Computed values

* atomic H adsorbed on Ru(10-15) precovered with 1.8 dmbd per nm², 1.69 nm² cell, dmbd: 2,3-dimethylbutadiene: r2SCAN+rVV10//rev-vdW-DF2 (remark: the same calculation in rev-vdW-DF2 missed its lab check on clean surfaces; the clean surface's cell may differ in width) change in E<sub>ads</sub> with respect to the pristine surface (positive = less strongly bound) -0.02 eV
* amorphous indium gallium zinc oxide with an atomic ratio of In:Ga:Zn = 5:1:3, Zn atom (neighbours O at 1.90, 2.00 and 2.05 Å; H at 1.62 Å; nearest metal In at 2.75 Å; 1.62 Å from the defect) at an O vacancy holding one H (charge -1; as H on metal; the missing O was bonded to 3 In and 1 Zn; nearest metals In at 2.0 Å, In at 2.0 Å, Zn at 2.3 Å, In at 2.5 Å and In at 3.7 Å): DFT-r2SCAN (remark: such values missed their lab check; a learned potential made the glass; it may ionize in a larger cell; metals trap two of the electrons, and in HSE06 such forms are almost never as stable as charge +1; the sign means little, as η is near 1) zinc-67 quadrupolar coupling C_Q -17.1 MHz, quadrupolar asymmetry parameter η<sub>Q</sub> 0.94